First-principles data

Crystal; Space group; System; Functional; Remark; Result; experiment
GdCoC2; Cc; -; DFT-PBEsol; -; mean distance between the gadolinium site and the 14 closest atoms 2.775 Å; -
PbSnO2; Pmmn; -; r2SCAN+rVV10; doubtful: the gap is so narrow that the bands may be crossed or inverted; calculated band-gap energy 0.10 eV; -
Ta3Ni; Pm-3n; in the unit cell of Ta3Ru; PET-OMat-S (machine-learned potential); -; bulk elastic modulus 158 GPa; -
SnTe2 (tin ditelluride); Pa-3; +3% biaxial strain parallel to (111), zero out-of-plane strain; HLE17; -; calculated smallest valence-to-conduction band gap at the same k-point 0.587 eV; -
Nb4AgAlC2; P-6m2; -; DFT-PBEsol; -; electronic density of states near the Fermi level (within about 0.2 eV) 0.454 states/eV per atom; -
Co2Pb5; R-3m; in the unit cell of Pt2Pb5; hybrid DFT (HSE06); -; electronic density of states near the Fermi level (within about 0.2 eV) 0.476 states/eV per atom; -
Mg4Pt3Zn; P4/mmm; -; DFT (LDA); -; calculated band-gap energy 0.00 eV; -
TiNi5; C2/m; -; TM; doubtful: it includes the strain energy of another functional's geometry; formation energy per atom -0.27 eV atom⁻¹; -
CSe2; P42/mnm; -; r2SCAN-L; -; effective mass of electrons 1.40 mₑ; -
SnPbSi6C4Ge4; Amm2; -; rSCAN; -; electronic density of states near the Fermi level (within about 0.4 eV) 0.228 states/eV per atom; -
1T-tin diselenide; -; -; DFT (LDA); -; effective mass of electrons 0.34 mₑ; electron mass 0.4 m_e (trigonal)
Ge2BiNbO6; R3; -; rev-vdW-DF2; -; cell volume per atom 16.2 Å³/atom; -